Simulation summary

Calculations on holes in Bi4MgO8 (P-1) with r2SCAN+SOC (remark: The undoped crystal's own electrons and holes change the coefficient by 10 μV/K or more up to 10¹⁹ per cm³ at 900 K, and the second set's often at heavier doping and lower temperature too. Those values hang on the gap, and on giving electrons and holes the same relaxation time. r2SCAN usually makes a gap too narrow. HSE06 gives these bands a gap of 1.68 eV) yield a peak relaxation-time-normalized power factor at 300 K of 14 ×10¹⁰ W/(m K² s), a peak relaxation-time-normalized power factor at 600 K of 25 ×10¹⁰ W/(m K² s) and a peak relaxation-time-normalized power factor at 900 K of 32 ×10¹⁰ W/(m K² s).

Calculations on electrons in the conduction band of half-Heusler AlLiSi with HSE06+SOC yield a S (600 K, doping 1e+18 cm⁻³) of -324 μV K⁻¹, a S (600 K, doping 1e+19 cm⁻³) of -323 μV K⁻¹, a S (600 K, doping 1e+20 cm⁻³) of -147 μV K⁻¹ and a S (600 K, doping 1e+21 cm⁻³) of -50 μV K⁻¹.

Calculations on KNaNdO$_{5}$Ta (P4/nmm) (at 300 K) with r2SCAN yield a 50% thermal conductivity accumulation frequency at 100 nm grain size of 55 cm^-1 and a 90% thermal conductivity accumulation frequency at 100 nm grain size of 348 cm^-1.

Calculations on B$_{6}$Co$_{21}$Mn$_{2}$ (Fm$\bar{3}$m) (at 600 K) with r2SCAN yield a cubic-to-harmonic force ratio in percent at classical thermal displacements of 24, a percent 4-phonon contribution to τ⁻¹ of heat-carrying phonons of 7 and a coherence contribution to lattice thermal conductivity in percent of 18.

Calculations on Ca$_{3}$N$_{3}$Nb (Cmcm) with r2SCAN yield an rms vibrational amplitude of calcium along a single axis at T = 298 K of 0.085 angstrom, an rms vibrational amplitude of niobium along a single axis at T = 298 K of 0.066 angstrom and an rms vibrational amplitude of nitrogen along a single axis at T = 298 K of 0.092 angstrom.

With r2SCAN+SOC, we obtain for p-type carriers in half-Heusler IrSbTi (remark: The undoped crystal's own electrons and holes change the coefficient by 10 μV/K or more up to 10¹⁹ per cm³ at 900 K, and the second set's often at heavier doping and lower temperature too. Those values hang on the gap, and on giving electrons and holes the same relaxation time. HSE06 gives these bands a gap of 1.59 eV) a S (300 K, doping 1e+18 cm⁻³) of 562 μV K⁻¹, a S (300 K, doping 1e+19 cm⁻³) of 365 μV K⁻¹, a S (300 K, doping 1e+20 cm⁻³) of 181 μV K⁻¹ and a S (300 K, doping 1e+21 cm⁻³) of 65 μV K⁻¹.

Calculations on BaCo(SeO3)2 (Pnma) with r2SCAN+U yield a root-mean-square displacement of barium atoms along a at 298 K of 0.097 angstrom, a root mean square displacement (RMSD) of Ba along the crystallographic b axis at 298 K of 0.099 angstrom, an rms vibrational amplitude of barium in the c direction at 298 K of 0.124 angstrom, a root-mean-square displacement of cobalt atoms along a at 298 K of 0.086 angstrom, a root mean square displacement (RMSD) of Co along the crystallographic b axis at 298 K of 0.083 angstrom and an rms vibrational amplitude of cobalt in the c direction at 298 K of 0.094 angstrom.

Calculations on electrons in BaBi2Se4 (Cmcm) with r2SCAN+SOC (remark: The undoped crystal's own electrons and holes change the coefficient by 10 μV/K or more up to 10¹⁸ per cm³ at 600 K and up to 10¹⁹ at 900 K, and the second set's often at heavier doping and lower temperature too. Those values hang on the gap, and on giving electrons and holes the same relaxation time. r2SCAN usually makes a gap too narrow. HSE06 gives these bands a gap of 0.38 eV) yield a peak relaxation-time-normalized power factor at 300 K of 2.0 ×10¹⁰ W/(m K² s), a peak relaxation-time-normalized power factor at 600 K of 6.5 ×10¹⁰ W/(m K² s) and a peak relaxation-time-normalized power factor at 900 K of 12 ×10¹⁰ W/(m K² s).